{"compound": "RuIr2Co", "system": "(100) film, about 8 Å thick ({110} on the underlying tetragonal axes), with Pt for the outermost Ru", "method": "HSE06 hybrid DFT", "calculated E_gap [eV]": 0.00}